First-principles data

Task: estimate the r²SCAN on r²SCAN+rVV10 geometries result for a surface Al atom (bonded to 3 N, and to C of the adsorbate; 1.7 Å below the adsorbate-free surface's top heavy atom; Al-N 1.90 to 1.91 Å, Al-adsorbate C 2.08 Å) beside intact adsorbed GaMe3 on (0001) surface of AlN with three fluorine atoms for every four outermost aluminum atoms (adsorbate coverage of 1.00 per nm²) (remark: the slab has an unscreened polarization field; at best metastable, as a reacted form is lower; a bond of the surface opens).
Answer: ground-state Bader charge of Al 2.38 e and Bader charge of Al with the core hole (hole charge included) 2.56 e

Q: What does r²SCAN give for Y on Al's site next to Zn on Al's site in alpha-Al2O3 (R-3c) (charge -1)?
A: The Bader effective charge of an individual Al atom at a distance of 2.8 Å from the defect center is 2.52 e, the Bader effective charge of an individual O atom at a distance of 3.0 Å from the defect center is -1.63 e, the Bader effective charge of an individual O atom at a distance of 3.1 Å from the defect center is -1.64 e, the Bader effective charge of an individual O atom at a distance of 3.2 Å from the defect center is -1.59 e, the Bader effective charge of an individual O atom at a distance of 3.4 Å from the defect center is -1.62 e and the mean Bader charge on 2 Al atoms at 3.6 Å from the defect centre is 2.52 e.